First-principles data

Crystal & Space group & System & Functional & Remark & Longitudinal sound velocity vl (polycrystalline) [km s⁻¹] & vt (polycrystal) [km s⁻¹] & θD from elastic constants [K] & observed \\
\hline
HfNiGe & F4̄3m & - & PET-OMat-S (machine-learned potential) & - & 4.970 & 2.862 & 370.6 & - \\
hexagonal diamond Si & P63/mmc & - & GFN1-xTB (tight binding) & - & 8.208 & 4.601 & 543.9 & Si (Fd-3m): longitudinal speed of sound = 8.4 km/s (298 K), transverse speed of sound = 5.4 km/s, Debye temperature = 647 K (calorimetric, low-temperature limit, T to 0 K) \\
InB3P4 & P-43m & on the lattice of GaB3P4 & AM05 & doubtful & 8.131 & 4.396 & 610.1 & - \\
cobalt triantimonide (CoSb₃) & Im3̄ & - & PET-OMAD-S (machine-learned potential) & - & 4.634 & 2.760 & 321.3 & longitudinal speed of sound = 4.59 km/s (skutterudite, 298 K, 99.5% dense), transverse speed of sound = 2.64 km/s (skutterudite, 298 K, 99.5% dense), Debye temperature = 307 K (skutterudite) \\
B1 silver(I) bromide & - & - & MACE-MPA-0 (machine-learned potential) & - & 2.916 & 1.164 & 134.2 & longitudinal speed of sound = 2.9 km/s, Debye temperature = 144 K (298 K, calorimetric, room temperature fit) \\
AuCu3-type ScIn3 & Pm-3m & - & r2SCAN meta-GGA & - & 3.711 & 1.885 & 222.3 & - \\
RuFeCoSi & F4̄3m & - & MACE-MPA-0 (machine-learned potential) & - & 6.704 & 3.457 & 500.9 & - \\
PdNi & P3̄m1 & - & DFT (PBE) & - & 4.847 & 2.215 & 313.1 & - \\